HSE run on m-HfO2, N substitutional on O complexed with a N substitutional on O, on O bonded to 3 Hf at 2.08 Å on average and O bonded to 3 Hf at 2.08 Å on average, magnetization 0 μB per cell at charge 0 and 1 μB per cell at charge -1, not the lowest-energy form at charge -1 (remark: it has rearranged away from the named sites; one charge is never the lowest (negative U)) finished: (0/−) thermodynamic transition level above the valence band edge = 4.97 eV, (0/−) thermodynamic transition level below the conduction band edge = 0.75 eV
r2SCAN with HSE06 band edges run on ScAl7N8 [Cm], Ir on Sc's site, an ordered alloy (remark: spin-orbit coupling matters here, and is left out; less sure for a partly filled d or f shell; a charge may not be stable; an unsure finite-size correction; the carriers may be the host's own; the host's gap may be too narrow) finished: (3+/2+) thermodynamic transition level above the valence band edge = 0.13 eV, (3+/2+) thermodynamic transition level below the conduction band edge = 5.22 eV
DD-r2SCAN run on O1 Zn1, Sb substitutional on Zn, spin magnetic moments of 0 and 1 μB in charge states +3 and +2, respectively, metastable in charge state +3 (remark: one charge is never the lowest (negative U)) finished: (3+/2+) thermodynamic transition level above the valence band edge = 1.70 eV, (3+/2+) thermodynamic transition level below the conduction band edge = 1.65 eV
HSE run on 4H-SiC, C self-interstitial complexed with a Mg substitutional on Si, quasi-cubic (k) Si site, total magnetic moment 0 μB for q = +2 and 1 μB for q = +1, metastable configuration for q = +1 (remark: the same atoms are lower as another defect) finished: (2+/+) thermodynamic transition level above the valence band edge = 1.00 eV, (2+/+) thermodynamic transition level below the conduction band edge = 2.14 eV
DD-RSH-CAM run on MgZnSe2 [P-4m2], Si on Mg's site, an ordered alloy finished: (2+/0) thermodynamic transition level above the valence band edge = 2.51 eV, (2+/0) thermodynamic transition level below the conduction band edge = 1.24 eV
r2SCAN with HSE06 band edges run on tausonite (SrTiO3), Mn interstitial (remark: not converged with the cell's size; a lower state may be missing; a charge may not be stable; less sure for a partly filled d or f shell; the carriers may be the host's own; the host's gap is unsure) finished: (5+/4+) thermodynamic transition level above the valence band edge = 0.29 eV, (5+/4+) thermodynamic transition level below the conduction band edge = 3.04 eV
HISS run on anatase TiO2 [I41/amd], Ni on Ti's site, net spin 1 μB at charge -1 and 2 μB at charge -2 (remark: this method missed its lab check) finished: (−/2−) thermodynamic transition level above the valence band edge = 1.84 eV, (−/2−) thermodynamic transition level below the conduction band edge = 2.62 eV
r2SCAN+rVV10 with HSE06 band edges run on clausthalite (PbSe), Ti interstitial (remark: a lower state may be missing; spin-orbit coupling matters here, and is left out; less sure for a partly filled d or f shell; a charge may not be stable; this method missed its lab check) finished: (4+/3+) thermodynamic transition level above the valence band edge = 0.54 eV, (4+/3+) thermodynamic transition level below the conduction band edge = 0.18 eV, (3+/2+) thermodynamic transition level above the valence band edge = 0.71 eV, (3+/2+) thermodynamic transition level below the conduction band edge = 0.01 eV
HISS run on Al1 N1, N vacancy complexed with a Si substitutional on Al, spin magnetic moments of 1 and 0 μB in charge states -1 and -2, respectively, metastable in charge state -1 (remark: one charge is never the lowest (negative U); this method missed its lab check) finished: (−/2−) thermodynamic transition level above the valence band edge = 5.08 eV, (−/2−) thermodynamic transition level below the conduction band edge = 1.54 eV
r²SCAN run on α-Al2O3 [R-3c], Hf substitutional on Al complexed with a F substitutional on O, ground-state structure at each charge state q (remark: its two charges lie on unlike sites or axes; not checked against measurements) finished: (+/0) thermodynamic transition level above the valence band edge = 5.62 eV, shift per unit pressure of the (+1/0) defect level measured from the valence band edge, E_T − E_V = 26 meV/GPa, pressure dependence of the (+1/0) level depth below E_C, d(E_C − E_T)/dP = 24 meV/GPa
HSE run on Ga1 P1, Ti substitutional on Ga, μ_tot(q = 0) = 1 μB, μ_tot(q = -1) = 2 μB finished: (0/−) thermodynamic transition level above the valence band edge = 1.54 eV, (0/−) thermodynamic transition level below the conduction band edge = 0.72 eV; vs expt.: Ga1 P1 (F-43m): defect level below the conduction band = 0.5 eV (for Ti, acceptor), defect level below the conduction band = 0.5 eV (for Ti, acceptor, substitutional, DLTS and DLOS)
HISS run on beta-Ga2O3 [C2/m], Zn on Ga's site next to interstitial H, on the Ga site with 4 O neighbours at a mean 1.84 Å, net spin 1 μB at charge +1 and 0 μB at charge 0 (remark: this method missed its lab check) finished: (+/0) thermodynamic transition level above the valence band edge = 1.21 eV, (+/0) thermodynamic transition level below the conduction band edge = 4.18 eV